DFT results

formula & case & method & remark & surface density of contacts between the film's N and the electrode's Cr [per nm²] & min. contact length (film N to electrode Cr) [Å] & average N(film)–Cr(electrode) contact distance [Å] & surface density of contacts between the film's Al and the electrode's Cr [per nm²] & min. contact length (film Al to electrode Cr) [Å] & average Al(film)–Cr(electrode) contact distance [Å] \\
\hline
short-circuited Cr(111)/wurtzite AlN(0001)/Cr(111) capacitor & 8 cation planes thick, bcc Cr strained to fit the film, abrupt single-domain model, at the interface that the polarization points toward & r2SCAN+rVV10 & not checked against measurements; an electrode reconstructed; the film reconstructed here & 5.1 & 2.24 & 2.27 & 32.6 & 2.44 & 2.71 \\